First-principles data

[DFT (PBEsol)] Al2Ga2Sc3N7 (R3m): hole eff. mass (directional harmonic avg.) = 0.588 m_e